Simulation summary

Q: What does binary-encounter-Bethe (BEB) theory on Hartree-Fock orbitals with an ωB97M-V threshold give for gaseous TiF2(NMe2)2 (name: bis(dimethylamido)difluorotitanium) (remark: not checked against measurements; Hartree-Fock's electronic state may differ from DFT's)?
A: The 70 eV total electron ionisation (EI) cross-section is 19.0 Å², the 100 eV total electron ionisation (EI) cross-section is 19.2 Å², the 200 eV total electron ionisation (EI) cross-section is 16.1 Å², the 500 eV total electron ionisation (EI) cross-section is 9.85 Å² and the 1000 eV total electron ionisation (EI) cross-section is 6.08 Å².

Q: What does GGA-PBEsol give for Ga on Ge's site in diamond-cubic Ge (Fd-3m) (charge -1) (remark: the host's gap nearly or wholly closes in this functional)?
A: The direction-independent on-site spring constant k of gallium is 9.7 eV/Å².

Task: estimate the LAK on r2SCAN geometries result for a Ga atom (bonded to 4 O at 1.80 to 1.90 Å) in amorphous InGaZnO4 (defect-free, quenched sample 8) (remark: such values missed their lab check; a learned potential made the glass).
Answer: ⁷¹Ga quadrupole coupling C_Q (eQV_zz/h) 22.6 MHz

Q: What does PBE0-D3(BJ)/SMD//B3LYP-D4 give for the silicon nitride wet-etch step in which water, aided by H3PO4, cleaves the Si-N bond of the model cluster Si(NH2)3-NH2 in aqueous solution (3 additional explicit water molecules, 1 M etchant, associative mechanism) (remark: this method missed its lab check)?
A: The ΔG‡ of TS4 (Si–N bond scission) measured from the separated reactants at 25 °C is -44.6 kJ/mol and the Gibbs energy ΔG of the post-reactive complex relative to the reactants at infinite separation (25 °C) is -135.4 kJ/mol.

Q: What does optB88-vdW//rev-vdW-DF2 give for the formation of CH3N(CH2)NH2* and H* from (CH3)2NNH2* on the Ru(0001) slab with EtCp preadsorbed at a surface density of 1.9 nm⁻² (simulation cell of 1.59 nm² in the surface plane) (remark: the same calculation in rev-vdW-DF2 missed its lab check on clean surfaces' barriers)?
A: The activation energy from the adsorbed reactant is 0.81 eV.

Task: estimate the ωB97M-V//PBE0-D3(BJ) result for the gas-phase reaction CH3CHNCH3 → CH3CHN + CH3.
Answer: molar reaction enthalpy at 298 K 311.9 kJ/mol

Q: What does RPBE//rev-vdW-DF2 give for CHNH2_ad → CHNH_ad + H_ad on PtSi (011) (Si-terminated, axes b < a < c) (remark: not checked against measurements)?
A: The energy of reaction with all species adsorbed separately is -0.10 eV.

Q: What does RPBE//r2SCAN+rVV10 give for the reaction H2O(g) → OH* + H* (dissociative adsorption; OH goes to the Al atom and H to the N atom) at two bonded surface atoms (bare Al and bare N) on clean AlN(11-20) (1.07 nm² cell) (remark: not checked against measurements)?
A: The precursor-state adsorption energy before reaction (negative = bound) is -1.34 eV and the reaction energy at the most stable site found, from separated reactants to product is -1.65 eV.

Task: estimate the rev-vdW-DF2 result for SiH2Cl2 on bare θ-phase TaN(0001) terminating in Ta (not dissociated, surface concentration 1.12E14 cm-2) (remark: the surface is metastable, as it has a lower form; at best metastable, as a reacted form is lower in r2SCAN+rVV10).
Answer: shortest bond from adsorbate Si to surface Ta 2.54 Å

Q: What does PBEsol on HSE06 geometries give for the As_Si-V_Si associate in diamond cubic Si (Fd-3m) (charge 0, spin 1/2, about Cs symmetry, nucleus: Si with 3 Si at 2.34 Å, with the most spin)?
A: The atomic spin population (Voronoi partitioning) is 0.399 electrons.

Q: What does PBE0-D3(BJ)//ωB97X-D3(BJ) give for the gas-phase electron-impact dissociative ionization TiI4 + e⁻ → I⁺ + TiI3 + 2e⁻ (remark: not checked against measurements; includes a large, rough spin-orbit shift)?
A: The thermochemical threshold at 0 K is 12.80 eV.

Task: estimate the r²SCAN result for wurtzite-type GaN with gadolinium substituted on 8.33% of the cation sites (film orientation (0001), -1% biaxial strain, single quasi-random Ga44Gd4N48 supercell, lowest unconstrained path located for switching 48 formula units) (remark: not checked against measurements).
Answer: barrier height for polarization switching 96.0 meV per formula unit

Q: What does HSE give for the Se_C defect in 4H-SiC (energetically preferred configuration in each charge state) (remark: not checked against measurements)?
A: The defect relaxation volume in charge state +2 at E_F = E_VBM is 13.0 Å³, the relaxation volume ΔV_rel of the +2 charge state, Fermi energy at the conduction band edge is 13.8 Å³, the strain derivative of the defect formation energy, dE_f/dε, for biaxial tension in the (001) plane, q = +2, E_F at the VBM is -415 meV/% and the rate of change of formation energy with axial tensile strain, stress applied along [100] only, charge +2, electron chemical potential at the valence band maximum is -164 meV/%.

Task: estimate the LC-ωPBE-D3(BJ)/SMD//B3LYP-D4 result for H2SO4 + Zr(OH)3(OZr(OH)3) → Zr(OH)3(OS(O)2(OH)) + Zr(OH)4 (aqueous phase) (solutes in molecular (undissociated) form, 1 M in pure water, implicit solvation only) (remark: checked against only a few measurements).
Answer: ΔG_rxn at 25 °C -38.9 kJ/mol

Q: What does transition-state theory with Eckart tunneling on PBE0-D3(BJ)//ωB97X-D3(BJ) give for the gas-phase protolysis MoH2Cp2 + HCl → MoH2CpCl + CpH (remark: the same calculation in ωB97M-V missed its lab check on rates)?
A: The log10 of the bimolecular rate constant in cm³/(molecule·s) at 100 °C (high-pressure limit) is -28.6, the log10 of the bimolecular rate constant in cm³/(molecule·s) at 200 °C (high-pressure limit) is -25.3, the log10 of the bimolecular rate constant in cm³/(molecule·s) at 300 °C (high-pressure limit) is -23.1 and the log10 of the bimolecular rate constant in cm³/(molecule·s) at 400 °C (high-pressure limit) is -21.6.

Q: What does scalar-relativistic r2SCAN give for the Y + Au system (two neutral atoms in free space) (lowest-energy state found, classical scattering from the repulsive branch, Au incident on Y at rest, as a function of laboratory energy) (remark: not checked against measurements)?
A: The −(1/N)(dE/dx)_n at E = 322 eV is 708 eV Å², the −(1/N)(dE/dx)_n at E = 965 eV is 1400 eV Å², the −(1/N)(dE/dx)_n at E = 3215 eV is 2730 eV Å² and the −(1/N)(dE/dx)_n at E = 9646 eV is 4520 eV Å².

Q: What does a mean-field microkinetic model on optB88-vdW//rev-vdW-DF2 (worse than guessing on published processes) give for thermal ALD of NbSi2 on Si-terminated NbSi2(10-12) using Nb(N(CH3)2)5 followed by Si2Cl6 and then H2 (doses: 10 Pa for 2 s then 100 Pa for 10 s then 100 Pa for 10 s, with 5 s purges) (remark: this model missed its lab check; growth from the precursor alone may be false; the model has no sink for the precursor's carbon, so any that stays limits growth; some by-products' volatility is assumed; saturation is unsure, as dense layers rebuild the surface; no growth of NbSi2, with solid C favoured; that may be false, as this functional puts deposition too far uphill; not yet steady)?
A: The net Nb deposition per ALD cycle at 200 °C is 0.00 atoms/nm², the net Si deposition per ALD cycle at 200 °C is 0.030 atoms/nm², the net Nb deposition per ALD cycle at 300 °C is 0.060 atoms/nm² and the net Si deposition per ALD cycle at 300 °C is 0.12 atoms/nm².

Q: What does LAK on r2SCAN geometries give for SiGe (F-43m) with 6.25% of the Ge atoms replaced by Al (1.5×10²¹ cm⁻³) (ordered-alloy model without spin-orbit coupling, periodic arrangement of neutral dopant atoms, undoped bulk r2SCAN cell dimensions) (remark: not checked against measurements)?
A: The M_rms·V_cell for dopant scattering of holes (q = 0.80 Å⁻¹, states 0.36 eV from E_v) is 85 eV Å³.

Task: estimate the r2SCAN+rVV10 result for zinc blende AlN with Yb on 4.17% of the cation sites (stress-free, one quasi-random Al46Yb2N48 cell).
Answer: V/N_cation 21.26 Å³

Q: What does HSE06-D3//r2SCAN+rVV10 give for atomic Cl adsorbed on α-cristobalite SiO2(101) with 2.4 OSiMe3 and 2.4 OH per nm² (0.61/nm² coverage) (remark: not checked against measurements; one of several forms of this termination; at best metastable, as a reacted form is lower in r2SCAN+rVV10)?
A: The adsorption energy (negative if bound) is -0.44 eV and the binding energy relative to ½ Cl2 (negative = more stable than ½ Cl2) is 0.87 eV.

Q: What does r2SCAN + spin-orbit coupling give for NbRh3 (Pm-3m) (remark: not checked against measurements)?
A: The spin-summed Fermi surface area is 32.1 Å⁻², the average Fermi velocity is 6.36 ×10⁵ m/s and the electronic density of states at the Fermi energy, N(E_F) is 0.500 states/(eV atom).

Task: estimate the scalar-relativistic r2SCAN result for an isolated pair of neutral Na and Zr atoms (lowest electronic state found, spin-unrestricted).
Answer: difference between the numbers of majority- and minority-spin electrons at 0.2 Å 1, difference between the numbers of majority- and minority-spin electrons at 0.25 Å 1, difference between the numbers of majority- and minority-spin electrons at 0.3 Å 1, difference between the numbers of majority- and minority-spin electrons at 0.35 Å 1, difference between the numbers of majority- and minority-spin electrons at 0.4 Å 1 and difference between the numbers of majority- and minority-spin electrons at 0.45 Å 1

Task: estimate the r2SCAN with HSE06 band edges result for the Cu_i defect in CuAu-ordered Ga0.5Al0.5As (P-4m2) (chemically ordered alloy) (remark: a lower state may be missing).
Answer: maximum stable charge state 1 e and lower limit of the stable charge states 0.00 e

Q: What does scalar-relativistic ωB97M-V give for the Ni + Sn system (two neutral atoms in free space) (lowest-energy state found, with respect to the isolated atoms) (remark: not checked against measurements)?
A: The interatomic potential at 2.2 Å is -1.598 eV.